We ran Meep, on r2SCAN with the gap of HSE06 on double perovskite TaScSr2O6 (P21/c) (gap: HSE06, wavelength: 1460, pitch: 656, height: 1168) and found that its efficiency η of a metalens zone (λ = 1460 nm) is 53.1 %.